Calculated properties

Calculations on CuO6Pd3 (P1, no. 1) with r2SCAN+U yield a μ_0M_s of 0.10 T.
Calculations on the Mössbauer hyperfine parameters of 193Ir in Ir2Mg3RhY3 (P-62m, no. 189) with r2SCAN yield an Ir quadrupole splitting of 2.20 mm/s, an electric field gradient Vzz at Ir of 14.3 ×10²¹ V/m² and an Ir-site field-gradient asymmetry parameter of 0.00.
With r2SCAN with spin–orbit coupling, we obtain for Fr2H6LiMn (P-3m1, no. 164) a m_orb(Mn) for M ∥ [0.03 0.06 1] of -0.021 Bohr magnetons and a manganese orbital moment m_orb for S ∥ a of 0.003 Bohr magnetons.
Calculations on Co2Ni3Pt2 (C2/m, no. 12) with r2SCAN yield an electric field gradient Vzz at Pt of -3.88 ×10²¹ V/m² and a Pt-site field-gradient asymmetry parameter of 0.47.